First-principles data

Q: What does r²SCAN give for Zr2N (space group P-3m1, No. 164)?
A: The second-order elastic constant C33 is 308.9 GPa, the second-order elastic constant C44 is 21.13 GPa, the Poisson's ratio (Voigt–Reuss–Hill average) is 0.371, the polycrystalline P-wave velocity is 5.642 km s⁻¹, the v_t (polycrystal) is 2.554 km s⁻¹ and the elastic Debye temperature θ_D is 337.2 K.

Task: estimate the r²SCAN result for a neutral Co vacancy in B2 CoFe (32-atom supercell).
Answer: D(E) averaged from about 0.4 eV below to about 0.4 eV above E_F 0.401 states/eV per atom, electron spin polarization in an energy window around E_F -31.70 %, total magnetic moment per cell 74.49 Bohr magnetons and highest spin magnetic moment among all atomic sites 3.073 Bohr magnetons

Task: estimate the r²SCAN result for Sb at the Mg position in Mg2HgZnSe4 (space group I-42m, No. 121) (on 1 of 8 sublattice sites).
Answer: length of lattice vector a 6.037 Å, lattice constant c 11.75 Å, mean dopant-site bond length (CN = 4) 2.802 Å and per-atom volume change ΔV/V_0 2.751 %

Task: estimate the vdW-DF3-opt2 result for a neutral Ge vacancy (next to 4 Si) in Si2GeSn (space group Pmm2, No. 25) (32-atom supercell).
Answer: D(E) averaged from about 0.4 eV below to about 0.4 eV above E_F 0.200 states/eV per atom

Task: estimate the r²SCAN result for Cl at the S position in KNa2PO3S (space group Cm, No. 8) (on 1 of 4 sublattice sites).
Answer: total magnetic moment per cell 1 Bohr magnetons and highest spin magnetic moment among all atomic sites 0.143 Bohr magnetons

Task: estimate the HSE06 result for Nb at the Co position in B2 CoSi (Nb doping level: 6.25%).
Answer: D(E) averaged from about 0.4 eV below to about 0.4 eV above E_F 0.155 states/eV per atom and electron spin polarization in an energy window around E_F 30.82 %

Q: What does r²SCAN give for Ba3Mg3Cu2Au (space group P-6, No. 174)?
A: The V/N is 28.9 Å3/atom.

Task: estimate the HSE06 result for a neutral Pd vacancy in FePd2Cu (space group P4/mmm, No. 123) (32-atom supercell).
Answer: D(E) averaged from about 0.4 eV below to about 0.4 eV above E_F 0.341 states/eV per atom, electron spin polarization in an energy window around E_F -45.06 %, total magnetic moment per cell 30.64 Bohr magnetons and highest spin magnetic moment among all atomic sites 3.550 Bohr magnetons

Q: What does mBEEF give for the (0001) surface of Ir3Al4 (space group R-3m, No. 166) (film thickness 20.2 Å)?
A: The D(E) averaged from about 0.2 eV below to about 0.2 eV above E_F is 0.437 states/eV per atom.

Task: estimate the rVV10 result for a neutral Hf vacancy (5-fold site) in HfSnS3Te (space group Cm, No. 8) (24-atom supercell).
Answer: D(E) averaged from about 0.4 eV below to about 0.4 eV above E_F 0.156 states/eV per atom

Task: estimate the LDA result for Si at the Ga position in AuCu2GaTe4 (space group I-42m, No. 121) (on 1 of 4 sublattice sites).
Answer: D(E) averaged from about 0.4 eV below to about 0.4 eV above E_F 0.513 states/eV per atom

Q: What does r²SCAN give for Fe5CoNi2 (space group P1, No. 1) (short dopant–dopant distance)?
A: The closest separation of the Co atom pair is 2.428 Å.

Q: What does MS-B86bl give for the (100) surface of Pt2AuGa2 (space group P4/mbm, No. 127) (film thickness 14.8 Å)?
A: The calculated VBM–CBM gap is 0.00 eV.

Q: What does PBEsol give for Cd substituting for In (site 1 of 3) in Au4In7Bi (space group P-43m) (1 in 14)?
A: The substitutional energy is 0.06 eV.

Q: What does LDA give for the (001) surface of CuSn2 (space group Pnma, No. 62) (film thickness 11.7 Å)?
A: The surface energy σ is 0.56 J m-2.

Task: estimate the rMS-RPBEl result for the (100) surface of W2IrRh (space group I4/mmm) (5.8 Å film) (remark: doubtful: it includes the strain energy of another functional's geometry).
Answer: surface energy σ 3.58 J m-2

Task: estimate the PBEsol result for a neutral Sb vacancy in a sheet of SiSbSe3 (30-atom supercell) (remark: doubtful).
Answer: workfunction 5.54 eV

Task: estimate the SCAN+rVV10 result for Hf at the Ti position in Ti4TaN4 (space group I4/m, No. 87) (on 1 of 16 sublattice sites).
Answer: D(E) averaged from about 0.4 eV below to about 0.4 eV above E_F 0.382 states/eV per atom

Q: What does PBEsol give for the (110) surface of AuAgIn (space group I4mm) (4.5 Å film)?
A: The nearest-neighbor distance averaged over all atoms is 2.788 Å, the height difference between the highest and lowest nuclei in the film is 2.706 Å and the separation of the closest pair of atoms is 2.770 Å.

Task: estimate the r²SCAN result for Ta2C (space group P-31m, No. 162).
Answer: length of lattice vector a 5.405 Å, lattice constant c 4.906 Å, crystal density 15.01 g/cm³, nearest-neighbor distance averaged over all atoms 2.179 Å and separation of the closest pair of atoms 2.177 Å
As measured, Ta2C (P-3m1) has a density of 15.1 g/cm³ (298 K).

Q: What does r²SCAN give for Re at the In position (site 2 of 2) in epsilon-InSe (on 1 of 16 sublattice sites) (remark: doubtful)?
A: The total magnetic moment per cell is 0.000 Bohr magnetons and the highest spin magnetic moment among all atomic sites is 0.000 Bohr magnetons.

Task: estimate the HSE06 result for Sc4Te3Se3 (space group C2, No. 5).
Answer: V/N 27.3 Å3/atom

Task: estimate the r²SCAN result for a neutral Br vacancy in CsMnBr3 (space group P63/mmc, No. 194) (30-atom supercell) (remark: not the ground state).
Answer: calculated largest spacing between adjacent energy levels near the Fermi level 2.070 eV and calculated electronic gap between occupied and empty levels 0.019 eV

Q: What does PBEsol+SOC give for the (100) surface of TaRh (space group Pmma, No. 51) (film thickness 13.6 Å)?
A: The surface energy σ is 2.52 J m-2.

Task: estimate the PET-OMat-S (machine-learned potential) result for Ta5W (space group P4/mmm, No. 123).
Answer: formation energy -0.03 eV/atom

Task: estimate the MACE-MPA-0 (machine-learned potential) result for BaIrSbO6 (space group P312, No. 149).
Answer: second-order elastic constant C44 30.59 GPa, Poisson's ratio (Voigt–Reuss–Hill average) 0.330, polycrystalline P-wave velocity 4.460 km s⁻¹, v_t (polycrystal) 2.248 km s⁻¹ and elastic Debye temperature θ_D 296.4 K

Task: estimate the SCAN+rVV10 result for Zn2SnO4 (space group Cmmm, No. 65).
Answer: calculated lowest direct band-gap energy E_dir 1.336 eV

Q: What does PBEsol give for the (101) surface of ScVAu4 (space group P4/mmm, No. 123) (film thickness 12.8 Å)?
A: The surface energy σ is 1.88 J m-2.

Q: What does r²SCAN-L give for TiNiGe2 (space group P4/nmm)?
A: The D(E) averaged from about 0.2 eV below to about 0.2 eV above E_F is 0.750 states/eV per atom.

Q: What does PET-OMat-S (machine-learned potential) give for Ca3Pd2Ag7 (space group R-3m, No. 166)?
A: The incompressibility is 66 GPa.

Task: estimate the PBEsol result for Fe4CoNi3B4 (space group Amm2, No. 38).
Answer: crystal density 8.109 g/cm³, nearest-neighbor distance averaged over all atoms 2.101 Å, length of lattice vector a 7.001 Å, cell length b 4.171 Å, lattice constant c 7.036 Å and mean separation ⟨d⟩ between cobalt and its 15 closest neighbors 2.446 Å

Q: What does PBEsol give for a neutral Rh vacancy (next to 12 Rh) in RuRh7 (space group Fm-3m, No. 225) (32-atom supercell)?
A: The D(E) averaged from about 0.4 eV below to about 0.4 eV above E_F is 1.315 states/eV per atom.